Relaxed structures from a DFT study of an ordered monolayer of the carboxylic acid C5H10O2 (R-COOH → RCOO* + H*, R = butyl, H* on a surface anion) on bare monoclinic ZrO2(001)

They can include metastable forms, forms that only their symmetry keeps from distorting, and reference structures, such as a clean host or a free molecule. Many lattices were held, and may come from another functional. Learned potentials proposed many of the starting structures, and made any amorphous part.

A slab (5 C, 10 H, 18 O and 8 Zr atoms), relaxed in rev-vdW-DF2 with the first 6 atoms held:
41
Lattice="5.1277 0 0 0 5.2321 0 0 0 36" pbc="T T F"
O 4.068 3.734 1
O 1.314 1.067 1.239
Zr 2.827 5.001 1.897
Zr 0.121 2.426 2.085
O 1.55 3.726 2.686
O 3.697 1.302 2.989
O 3.971 3.985 3.598
O 0.927 1.583 3.995
Zr 2.512 2.827 4.505
Zr 4.818 0.213 4.835
O 1.262 4.186 5.34
O 3.252 1.305 5.778
O 3.651 3.879 6.211
O 0.496 0.986 6.707
Zr 2.12 4.992 7.176
Zr 4.384 2.385 7.512
O 0.891 3.577 7.996
O 2.847 1.307 8.457
O 3.245 3.974 8.873
O 0.079 1.559 9.371
Zr 1.693 2.761 9.849
Zr 4.034 0.161 10.202
O 0.533 4.219 10.668
H 1.52 0.219 10.994
O 2.219 0.95 10.995
O 3.193 3.391 11.438
O 4.49 1.608 11.971
C 4.041 2.761 12.211
H 1.376 2.824 13.241
H 4.521 4.563 13.205
C 4.472 3.493 13.459
C 0.665 3.008 14.063
H 3.643 3.399 14.187
H 0.038 0.965 14.372
H 2.542 0.969 14.52
H 1.091 3.829 14.666
C 0.555 1.757 14.936
C 1.925 1.256 15.389
H 5.052 1.978 15.817
H 2.471 2.038 15.944
H 1.845 0.38 16.051

A slab (5 C, 10 H, 18 O and 8 Zr atoms), relaxed in rev-vdW-DF2 with the first 6 atoms held:
41
Lattice="5.1277 0 0 0 5.2321 0 0 0 36" pbc="T T F"
O 4.068 3.734 1
O 1.314 1.067 1.239
Zr 2.827 5.001 1.897
Zr 0.121 2.426 2.085
O 1.55 3.726 2.686
O 3.697 1.302 2.989
O 3.978 3.991 3.589
O 0.908 1.603 4.025
Zr 2.526 2.819 4.497
Zr 4.814 0.204 4.847
O 1.294 4.215 5.307
O 3.237 1.29 5.775
O 3.674 3.85 6.187
O 0.441 0.911 6.792
Zr 2.132 4.973 7.15
Zr 4.395 2.405 7.535
O 0.952 3.499 7.922
O 2.821 1.301 8.441
O 3.279 3.984 8.83
O 5.088 1.768 9.566
Zr 1.748 2.734 9.844
Zr 3.886 0.233 10.174
O 0.627 4.394 10.551
H 1.225 5.102 10.949
O 2.312 1.172 10.979
O 3.075 3.737 11.425
O 4.221 0.011 12.535
C 3.617 4.136 12.548
H 1.801 2.137 13.18
H 4.254 2.399 13.516
C 3.57 3.24 13.744
C 2.188 2.662 14.071
H 1.487 3.483 14.309
H 3.992 3.789 14.602
H 0.469 0.572 14.712
H 2.987 0.881 14.973
C 2.27 1.677 15.24
C 0.918 1.059 15.593
H 0.209 1.825 15.947
H 2.692 2.187 16.127
H 1.017 0.305 16.391

A slab (5 C, 10 H, 18 O and 8 Zr atoms), relaxed in rev-vdW-DF2 with the first 6 atoms held:
41
Lattice="5.1277 0 0 0 5.2321 0 0 0 36" pbc="T T F"
O 4.068 3.734 1
O 1.314 1.067 1.239
Zr 2.827 5.001 1.897
Zr 0.121 2.426 2.085
O 1.55 3.726 2.686
O 3.697 1.302 2.989
O 3.979 3.992 3.587
O 0.902 1.613 4.031
Zr 2.525 2.826 4.497
Zr 4.813 0.203 4.846
O 1.304 4.234 5.294
O 3.232 1.292 5.783
O 3.677 3.849 6.184
O 0.43 0.896 6.799
Zr 2.139 4.986 7.148
Zr 4.375 2.388 7.534
O 0.969 3.474 7.889
O 2.829 1.28 8.463
O 3.293 3.976 8.822
O 5.093 1.758 9.555
Zr 1.698 2.84 9.829
Zr 3.997 0.176 10.161
O 0.606 4.386 10.463
H 1.561 0.406 10.988
O 2.245 1.152 11.034
O 3.08 3.695 11.427
C 3.62 4.119 12.537
O 4.225 5.229 12.502
H 1.788 2.176 13.209
H 4.255 2.402 13.538
C 3.578 3.251 13.755
C 2.195 2.685 14.099
H 1.507 3.512 14.354
H 4.008 3.813 14.598
H 0.48 0.59 14.716
H 2.995 0.894 14.975
C 2.28 1.687 15.256
C 0.93 1.064 15.604
H 0.221 1.824 15.97
H 2.706 2.184 16.148
H 1.03 0.298 16.389

A slab (10 C, 20 H, 52 O and 24 Zr atoms), relaxed in rev-vdW-DF2 with the first 18 atoms held:
106
Lattice="-10.2553 5.2321 0 -5.1277 -5.2321 0 0 0 36" pbc="T T F"
O -11.315 -1.499 1
O -6.187 -1.498 1
O -11.315 3.734 1
O -14.069 1.067 1.239
O -8.942 1.067 1.239
O -3.814 1.067 1.239
Zr -12.556 -0.231 1.897
Zr -7.429 -0.231 1.897
Zr -2.301 -0.231 1.897
Zr -5.007 -2.806 2.085
Zr -10.134 2.426 2.085
Zr -5.007 2.426 2.085
O -8.705 -1.506 2.686
O -3.577 -1.506 2.686
O -8.705 3.726 2.686
O -6.558 -3.93 2.989
O -11.686 1.302 2.989
O -6.558 1.302 2.989
O -11.41 -1.261 3.607
O -6.291 -1.245 3.61
O -11.417 3.986 3.582
O -4.187 -3.66 3.953
O -9.303 1.549 3.981
O -4.187 1.552 3.986
Zr -7.736 -2.432 4.511
Zr -2.619 -2.407 4.488
Zr -7.741 2.818 4.519
Zr -5.439 -5 4.818
Zr -10.542 0.196 4.827
Zr -5.444 0.214 4.853
O -9.012 4.176 5.333
O -9.037 -1.148 5.418
O -3.907 -1.085 5.394
O -12.087 1.301 5.708
O -7.003 -3.935 5.781
O -7.008 1.282 5.788
O -11.755 -1.376 6.241
O -6.603 -1.36 6.216
O -1.488 -1.342 6.155
O -4.575 -4.138 6.609
O -9.72 0.995 6.68
O -4.604 1.056 6.725
Zr -13.252 -0.173 7.128
Zr -8.159 -0.309 7.183
Zr -3.015 -0.259 7.177
Zr -10.928 2.451 7.444
Zr -5.837 -2.816 7.572
Zr -5.905 2.363 7.58
O -9.39 3.747 8
O -4.262 -1.542 8.186
O -9.625 -1.412 8.242
O -12.483 1.37 8.302
O -7.487 1.27 8.416
O -7.419 -3.966 8.461
O -7.025 -1.372 8.832
O -1.767 -1.328 8.755
O -12.126 -1.265 8.955
O -4.882 -3.767 9.25
O -10.093 1.687 9.369
O -5.111 1.481 9.458
Zr -3.22 -2.648 9.754
Zr -8.664 3.058 9.918
Zr -8.522 -2.638 9.966
Zr -10.687 -0.118 9.955
Zr -1.087 0.151 10.119
Zr -6.739 0.334 10.184
O -8.773 -0.632 10.565
O -12.313 1.107 10.854
O -9.788 4.343 10.892
O -7.21 -3.603 11.07
O -2.62 -1.06 11.072
O -7.623 1.821 11.11
O -4.475 -2.758 11.63
O -5.723 -0.9 11.564
H -12.626 0.807 11.729
O -11.171 -1.029 11.83
H -3.119 -0.735 11.84
O -9.746 -2.78 11.912
C -5.355 -2.008 12.132
C -10.667 -2.073 12.409
H -5.687 -4.468 13.246
H -7.048 -2.263 13.339
C -5.956 -2.341 13.472
H -5.621 0.73 13.619
H -7.233 2.759 13.56
C -6.148 2.81 13.746
H -3.41 -3.412 13.792
C -5.548 -3.703 14.03
H -14.051 -0.644 14.093
H -5.678 -1.525 14.165
H -8.668 -3.241 14.279
H -11.126 -1.551 14.411
C -5.641 1.521 14.387
C -4.114 -3.777 14.561
H -6.242 -3.969 14.845
H -3.601 -0.425 14.876
C -13.99 0.03 14.964
C -4.263 1.649 15.038
H -6.372 1.2 15.153
H -4.009 -3.098 15.428
H -12.966 -0.021 15.364
H -14.674 -0.359 15.736
C -3.779 0.337 15.654
H -9.434 -2.797 15.815
H -2.836 0.466 16.208
H -4.523 -0.072 16.357

A slab (10 C, 20 H, 52 O and 24 Zr atoms), relaxed in rev-vdW-DF2 with the first 18 atoms held:
106
Lattice="-10.2553 5.2321 0 -5.1277 -5.2321 0 0 0 36" pbc="T T F"
O -11.315 -1.499 1
O -6.187 -1.498 1
O -11.315 3.734 1
O -14.069 1.067 1.239
O -8.942 1.067 1.239
O -3.814 1.067 1.239
Zr -12.556 -0.231 1.897
Zr -7.429 -0.231 1.897
Zr -2.301 -0.231 1.897
Zr -5.007 -2.806 2.085
Zr -10.134 2.426 2.085
Zr -5.007 2.426 2.085
O -8.705 -1.506 2.686
O -3.577 -1.506 2.686
O -8.705 3.726 2.686
O -6.558 -3.93 2.989
O -11.686 1.302 2.989
O -6.558 1.302 2.989
O -11.405 -1.252 3.588
O -6.291 -1.252 3.626
O -11.416 3.99 3.589
O -4.197 -3.654 3.986
O -9.319 1.575 3.984
O -4.197 1.57 3.99
Zr -7.745 -2.419 4.528
Zr -2.615 -2.409 4.498
Zr -7.736 2.822 4.495
Zr -5.457 -5.004 4.826
Zr -10.549 0.204 4.826
Zr -5.435 0.213 4.846
O -9.007 4.188 5.326
O -8.988 -1.06 5.362
O -3.894 -1.083 5.377
O -7.016 -3.946 5.763
O -12.116 1.298 5.757
O -6.993 1.302 5.77
O -11.732 -1.359 6.178
O -1.483 -1.357 6.176
O -6.604 -1.366 6.297
O -4.625 -4.187 6.703
O -9.729 1.007 6.684
O -4.602 1.024 6.694
Zr -13.279 -0.238 7.123
Zr -8.14 -0.245 7.207
Zr -3 -0.236 7.159
Zr -10.979 2.396 7.481
Zr -5.852 2.403 7.498
Zr -5.79 -2.807 7.619
O -9.422 -1.572 8.039
O -9.424 3.657 7.988
O -4.259 -1.538 8.136
O -12.55 1.307 8.414
O -7.373 1.311 8.44
O -7.381 -3.93 8.45
O -12.187 -1.26 8.783
O -1.846 -1.29 8.793
O -7.039 -1.241 9.038
O -10.193 1.602 9.357
O -4.998 1.577 9.389
O -4.948 -3.653 9.486
Zr -8.499 -2.53 9.879
Zr -3.242 -2.544 9.878
Zr -8.658 2.896 9.889
Zr -11.368 0.121 10.064
Zr -1.138 0.135 10.164
Zr -6.437 0.427 10.237
O -9.558 -0.875 10.803
O -9.799 4.225 10.778
O -4.855 -1.226 10.894
H -8.948 -0.066 11.008
O -8.096 1.209 10.961
O -12.596 1.265 11.043
O -7.445 -3.703 11.055
O -12.072 -1.671 11.342
O -2.25 -1.307 11.4
C -5.592 -1.554 11.92
H -11.905 3.314 11.871
O -6.71 -0.962 12.027
O -5.724 1.777 11.992
C -6.245 2.897 12.232
H -4.665 -3.407 12.356
C -5.11 -2.56 12.917
H -7.135 -3.139 13.347
H -4.246 -2.098 13.434
H -8.189 1.664 13.431
H -13.331 -1.013 13.539
H -10.859 -0.706 13.497
C -11.287 -1.718 13.6
H -0.486 0.113 13.656
C -6.182 -3.055 13.892
H -10.294 2.84 14.123
H -10.614 -2.325 14.225
C -7.577 3.597 14.203
C -8.222 2.219 14.385
C -5.832 -4.42 14.485
H -6.332 -2.312 14.695
H -2.759 0.15 14.734
C -9.671 2.309 14.863
H -10.108 1.309 15.016
H -4.903 -4.356 15.081
H -7.624 1.628 15.103
H -12.646 -1.111 15.174
C -1.841 0.249 15.336
H -1.592 -0.744 15.742
H -9.75 2.857 15.817
H -2.069 0.912 16.187

A slab (10 C, 20 H, 52 O and 24 Zr atoms), relaxed in rev-vdW-DF2 with the first 18 atoms held:
106
Lattice="-10.2553 5.2321 0 -5.1277 -5.2321 0 0 0 36" pbc="T T F"
O -11.315 -1.499 1
O -6.187 -1.498 1
O -11.315 3.734 1
O -14.069 1.067 1.239
O -8.942 1.067 1.239
O -3.814 1.067 1.239
Zr -12.556 -0.231 1.897
Zr -7.429 -0.231 1.897
Zr -2.301 -0.231 1.897
Zr -5.007 -2.806 2.085
Zr -10.134 2.426 2.085
Zr -5.007 2.426 2.085
O -8.705 -1.506 2.686
O -3.577 -1.506 2.686
O -8.705 3.726 2.686
O -6.558 -3.93 2.989
O -11.686 1.302 2.989
O -6.558 1.302 2.989
O -6.275 -1.252 3.595
O -11.413 -1.239 3.593
O -11.416 3.988 3.612
O -4.202 -3.654 3.995
O -9.344 1.603 4.005
O -4.198 1.579 4.003
Zr -7.73 -2.413 4.503
Zr -2.609 -2.422 4.512
Zr -7.748 2.834 4.495
Zr -5.432 -5.022 4.845
Zr -10.582 0.227 4.836
Zr -5.43 0.201 4.837
O -8.973 -1.006 5.289
O -8.993 4.188 5.349
O -3.869 -1.078 5.365
O -6.996 -3.942 5.776
O -12.144 1.297 5.769
O -7.005 1.304 5.757
O -11.734 -1.353 6.186
O -6.597 -1.371 6.207
O -1.463 -1.375 6.25
O -4.611 -4.239 6.732
O -4.645 0.969 6.716
O -9.79 0.978 6.753
Zr -8.153 -0.249 7.127
Zr -3.008 -0.263 7.179
Zr -13.249 -0.249 7.192
Zr -5.836 -2.847 7.541
Zr -5.893 2.395 7.465
Zr -10.964 2.421 7.592
O -9.381 -1.671 7.877
O -9.296 3.536 8.02
O -4.309 -1.543 8.093
O -7.418 -3.948 8.426
O -7.431 1.293 8.414
O -12.474 1.261 8.452
O -12.065 -1.299 8.885
O -7.037 -1.308 8.851
O -1.901 -1.249 8.928
O -5.04 -3.624 9.425
O -5.064 1.611 9.395
O -10.171 1.688 9.61
Zr -8.563 -2.507 9.736
Zr -8.4 2.658 9.902
Zr -3.496 -2.36 10.001
Zr -6.182 0.108 10.066
Zr -11.502 0.264 10.206
Zr -1.197 0.278 10.23
O -9.518 -0.884 10.643
O -9.613 4.297 10.625
O -4.857 -1.121 10.857
O -7.568 -3.587 11.024
H -8.923 -0.186 11.044
O -7.628 1.055 11.04
O -13.005 1.27 11.003
H -14.182 -0.285 11.126
O -12.273 -1.485 11.473
O -2.215 -1.297 11.514
C -11.728 -1.069 12.593
C -1.588 -0.979 12.616
O -11.128 0.037 12.563
O -0.844 0.039 12.569
H -3.528 -2.87 13.205
H -8.504 2.279 13.264
H -6.015 2.422 13.596
H -11.317 2.497 13.606
C -6.668 3.292 13.807
C -11.968 3.37 13.815
C -3.13 -2.371 14.103
C -8.076 2.784 14.147
H -3.798 -1.518 14.321
H -8.731 3.643 14.384
H -4.994 -4.35 14.701
H -11.351 -1.39 14.65
H -11.538 3.901 14.678
H -9.904 0.789 14.835
H -12.733 1.025 15.02
H -7.38 0.958 15.051
C -8.04 1.804 15.321
C -13.397 1.873 15.271
C -4.545 -3.874 15.587
C -9.422 1.275 15.699
H -5.21 -3.048 15.891
H -10.082 2.09 16.037
H -12.959 2.349 16.168
H -7.573 2.293 16.195
H -4.529 -4.608 16.408
H -9.358 0.539 16.515
